According to r2SCAN, S on O's site in monoclinic HfO2 [P21/c] (threefold O site, neutral, S relaxed off the site) has an interatomic distance between S and the closest of the oxygen atoms neighboring it or its unrelaxed position of 2.68 Å, a S–O stretching force constant for the nearest O among the neighbors of S and of its initial site of 4.4 eV/Å², a 2nd shortest S–O distance, counting neighbors of S and of its unrelaxed position of 2.85 Å and a S–O stretching force constant for the 2nd nearest O atom among the neighbors of S and of its initial site of 2.9 eV/Å².